Simulation summary

Crystal	Space group	Theory	Result
InPd	Pm-3m, No. 221	PBE	electronic DOS in a window of about ±0.2 eV centered on the Fermi energy 0.380 states/eV per atom; average vF 9.362 10⁵ m/s
AlAg	P63/mmc, No. 194	WC	electronic DOS in a window of about ±0.2 eV centered on the Fermi energy 0.334 states/eV per atom; average vF 8.254 10⁵ m/s
alpha-hafnium	-	r2SCAN	electronic DOS in a window of about ±0.2 eV centered on the Fermi energy 0.693 states/eV per atom; average vF 4.389 10⁵ m/s
CdYGe	P63/mmc, No. 194	PBEsol	electronic DOS in a window of about ±0.2 eV centered on the Fermi energy 0.469 states/eV per atom